Simulation summary

Within r2SCAN+rVV10 with HSE06 band edges, monolayer MoTe2 stacked on monolayer ZrS3 (remark: this method failed a lab check: barrier for holes) is found to have a hole barrier from the lower sheet into the upper of -1.50 eV.
monolayer ZrS2 stacked on monolayer Mo0.75W0.25Se2 was studied in r2SCAN+rVV10 with HSE06 band edges (remark: this method failed a lab check: barrier for holes), where its hole barrier from the lower sheet into the upper equals 1.40 eV.
monolayer Bi2Te2S stacked on monolayer ZrNCl was studied in r2SCAN+rVV10 with HSE06 band edges (remark: this method failed a lab check: barrier for holes), where its hole barrier from the lower sheet into the upper equals -1.77 eV.
monolayer MoSTe stacked on monolayer MoS2 was studied in r2SCAN+rVV10 with HSE06 band edges (remark: this method failed a lab check: barrier for holes), where its hole barrier from the lower sheet into the upper equals -1.39 eV.
Within r2SCAN+rVV10 with HSE06 band edges, monolayer YOI stacked on monolayer SnS2 (remark: this method failed a lab check: barrier for holes) is found to have a hole barrier from the lower sheet into the upper of -0.525 eV.
monolayer Bi2Te3 stacked on monolayer ZrSe3 was studied in r2SCAN+rVV10 with HSE06 band edges (remark: this method failed a lab check: barrier for holes), where its hole barrier from the lower sheet into the upper equals -0.158 eV.
Within r2SCAN+rVV10 with HSE06 band edges, CaFI on WSe2 (remark: this method failed a lab check: barrier for holes) is found to have a hole barrier from the lower sheet into the upper of 1.80 eV.
Within r2SCAN+rVV10 with HSE06 band edges, monolayer GeI2 stacked on monolayer In2Se3-oct (remark: this method failed a lab check: barrier for holes) is found to have a hole barrier from the lower sheet into the upper of -0.571 eV.
MoTeS on ZrNCl was studied in r2SCAN+rVV10 with HSE06 band edges (remark: this method failed a lab check: barrier for holes), where its hole barrier from the lower sheet into the upper equals -1.16 eV.
Within r2SCAN+rVV10 with HSE06 band edges, SrFI on Mo0.5W0.5S2 (remark: this method failed a lab check: barrier for holes) is found to have a hole barrier from the lower sheet into the upper of 1.16 eV.
CF on PtTeS was studied in r2SCAN+rVV10 with HSE06 band edges (remark: this method failed a lab check: barrier for holes), where its hole barrier from the lower sheet into the upper equals 2.39 eV.
Within r2SCAN+rVV10 with HSE06 band edges, monolayer SnS2 stacked on monolayer Mo0.5W0.5Se2 (remark: this method failed a lab check: barrier for holes) is found to have a hole barrier from the lower sheet into the upper of 1.91 eV.
Within r2SCAN+rVV10 with HSE06 band edges, monolayer Mo0.25W0.75Se2 stacked on monolayer WSSe (remark: this method failed a lab check: barrier for holes) is found to have a hole barrier from the lower sheet into the upper of 0.102 eV.
Within r2SCAN+rVV10 with HSE06 band edges, monolayer Bi2Te2Se stacked on monolayer GeI2 (remark: this method failed a lab check: barrier for holes) is found to have a hole barrier from the lower sheet into the upper of -0.623 eV.
monolayer WS2 stacked on monolayer MoTe2 was studied in r2SCAN+rVV10 with HSE06 band edges (remark: this method failed a lab check: barrier for holes), where its hole barrier from the lower sheet into the upper equals 0.738 eV.
Within r2SCAN+rVV10 with HSE06 band edges, monolayer MoSTe stacked on monolayer Bi2Te2S (remark: unreliable, as it has next to no gap; this method failed a lab check: barrier for holes) is found to have a hole barrier from the lower sheet into the upper of -0.665 eV.
monolayer PtSSe stacked on monolayer MoSi2N4 was studied in r2SCAN+rVV10 with HSE06 band edges (remark: this method failed a lab check: barrier for holes), where its hole barrier from the lower sheet into the upper equals -0.000462 eV.
Within r2SCAN+rVV10 with HSE06 band edges, InSe on WSTe (remark: this method failed a lab check: barrier for holes) is found to have a hole barrier from the lower sheet into the upper of 1.76 eV.
HfSe3 on HfNCl was studied in r2SCAN+rVV10 with HSE06 band edges (remark: this method failed a lab check: barrier for holes), where its hole barrier from the lower sheet into the upper equals -1.80 eV.
Within r2SCAN+rVV10 with HSE06 band edges, monolayer TiNBr stacked on monolayer BiOI (remark: this method failed a lab check: barrier for holes) is found to have a hole barrier from the lower sheet into the upper of 0.166 eV.
Within r2SCAN+rVV10 with HSE06 band edges, monolayer GaTe stacked on monolayer PtSe2 (remark: this method failed a lab check: barrier for holes) is found to have a hole barrier from the lower sheet into the upper of -0.146 eV.
Within r2SCAN+rVV10 with HSE06 band edges, Cu2WS4 on HfSSe (remark: this method failed a lab check: barrier for holes) is found to have a hole barrier from the lower sheet into the upper of 0.154 eV.
Within r2SCAN+rVV10 with HSE06 band edges, InOCl on PtSTe (remark: this method failed a lab check: barrier for holes) is found to have a hole barrier from the lower sheet into the upper of 3.68 eV.
Within r2SCAN+rVV10 with HSE06 band edges, HfSSe on Mo0.5W0.5Se2 (remark: this method failed a lab check: barrier for holes) is found to have a hole barrier from the lower sheet into the upper of 0.730 eV.